Calculated properties

Task: estimate the r²SCAN result for AgCu3 (Pmmm, no. 47) (remark: without LO-TO splitting).
Answer: ω_max(Γ) 222 cm-1

Q: What does PET-OMat-S (machine-learned potential) give for VMoGe4 (C2/m)?
A: The Debye temperature Θ_D from the average sound velocity is 498.0 K.

Q: What does GGA-PBEsol give for LuSc2Ga2N5 (R-3m, no. 166) (remark: doubtful)?
A: The directionally averaged lattice thermal conductivity κ_L at 300 K is 5.209 W/(m·K), the lattice thermal conductivity parallel to c (300 K) is 2.914 W/(m·K) and the orientation-averaged phonon thermal conductivity at 300 K for isotopically pure material is 5.229 W/(m·K).

Q: What does GGA-PBEsol give for Na2Mg2Si2O7 (P-31m, no. 162) (remark: without LO-TO splitting)?
A: The ω_max(Γ) is 1086 cm-1.